DFT results

Crystal, Space group, Method, Result
cesium strontium iodide, No. 62, diffusion Monte Carlo on cohesion (with LDA's fixed nodes), cohesive energy by diffusion Monte Carlo 3.24 eV per atom
AlBa2MnN3, No. 4, r2SCAN meta-GGA, volume 17.3 Å³/atom